First-principles data

According to DD-RSH-CAM, interstitial Pt in alpha-quartz SiO2 (space group P3221) has a distance between Pt and its nearest neighbor O in the +3 charge state of 1.94 angstrom, a distance between Pt and its nearest neighbor O in the +2 charge state of 1.99 angstrom, a distance between Pt and its nearest neighbor O in the +1 charge state of 2.07 angstrom, a distance between Pt and its nearest neighbor O in the 0 charge state of 1.97 angstrom, a distance between Pt and its nearest neighbor Si in the -2 charge state of 2.22 angstrom and a distance between Pt and its nearest neighbor Si in the -4 charge state of 2.27 angstrom.

At the DD-RSH-CAM level, a Pt_i center in cubic yttrium oxide (space group Ia-3) shows a distance between Pt and its nearest neighbor O in the +4 charge state of 2.03 angstrom, a distance between Pt and its nearest neighbor O in the +2 charge state of 2.05 angstrom, a distance between Pt and its nearest neighbor O in the 0 charge state of 1.95 angstrom, a distance between Pt and its nearest neighbor O in the -2 charge state of 2.53 angstrom and a distance between Pt and its nearest neighbor Y in the -3 charge state of 2.47 angstrom.

At the HSE06 hybrid DFT level, a Pt_Mg center in rock-salt magnesium oxide shows a distance between Pt and its nearest neighbor O in the +2 charge state of 2.03 angstrom, a Pt dopant offset from the lattice site at q = +2 of 0.00 angstrom, a distance between Pt and its nearest neighbor O in the +1 charge state of 2.06 angstrom, a Pt dopant offset from the lattice site at q = +1 of 0.00 angstrom, a distance between Pt and its nearest neighbor O in the 0 charge state of 2.22 angstrom and a Pt dopant offset from the lattice site at q = 0 of 0.00 angstrom.